Computed values

At the r2SCAN and r2SCAN+rVV10 level, orthorhombic InLaTe2 (Amm2, no. 38) shows an electronic contribution to the dielectric constant of 19.4, an index of refraction of 4.40, a Δn of 1.448, a reflectance R (hν < Eg) of 0.397, an electronic polarizability volume of 25.5 Å³ per formula unit and a highest polar LO phonon frequency of 168 cm-1.
At the HSE06 hybrid DFT level, PdSeS (P212121) shows an electronic contribution to the dielectric constant of 10.5, an index of refraction of 3.25, a Δn of 1.098, a reflectance R (hν < Eg) of 0.280 and an electronic polarizability volume of 11.2 Å³ per formula unit.
According to HSE06 hybrid DFT, orthorhombic NaClO4 (Pnma, no. 62) has an electronic contribution to the dielectric constant of 2.17, an index of refraction of 1.47, a Δn of 0.021, a reflectance R (hν < Eg) of 0.037 and an electronic polarizability volume of 5.11 Å³ per formula unit. Experiment gives NaClO4 (Cmcm) a size of the birefringence of 0.012. Experiment gives NaClO4 (orthorhombic, Cmcm) a refractive index of 1.4617 (single listed value).
According to HSE06 hybrid DFT, Ca3Ga2N4 (C2/c) has an electronic contribution to the dielectric constant of 5.32, an index of refraction of 2.31, a Δn of 0.088, a reflectance R (hν < Eg) of 0.156 and an electronic polarizability volume of 17.3 Å³ per formula unit.